Q: What does PET-MAD-S 1.6 (machine-learned potential) give for ordered Sr0.5Ca0.5B2C2 [I422]?
A: The mean lattice thermal conductivity at 300 K is 19.12 W/(m K), the lattice thermal conductivity across the c axis at 300 K is 24.50 W/(m K), the lattice thermal conductivity along the c axis at 300 K is 8.357 W/(m K) and the mean lattice thermal conductivity at 300 K with a single isotope of each element is 21.17 W/(m K).